* β-silicon nitride, C_Si–Ti_Si complex, charge +1, C1 symmetry: RPBE at r²SCAN's lattice average distance between the defect C atom and 3 neighboring N atoms 1.381 Å